{"compound": "YRhC2", "space_group": "Amm2", "system": "-2% uniaxial strain along [010]", "method": "r2SCAN meta-GGA", "maximum first-shell Rh–neighbour separation r_max [angstrom]": 2.131, "average transverse strain [%]": 0.842}